Calculated properties

* wurtzite ZnO(10-10) face after fluorination to 11.9 F atoms per nm², surface Zn atom (bonded to O and 2 F, and to 2 F of the adsorbate; 2.7 Å below the adsorbate-free surface's top heavy atom) beside reacted WF6 (split into F5W (on O and Zn) and F (on Zn)), coverage 0.75 per nm²: HSE06 ΔSCF on r2SCAN+rVV10 geometries (remark: its lab check passed, but had no case like this; the surface is metastable, as it has a lower form; its calibration, in a metal, may not carry over; other products may be lower) Zn 2p3/2 binding energy (referenced to the vacuum level of the adsorbate-free surface, calibrated to one measured line) 1029.37 eV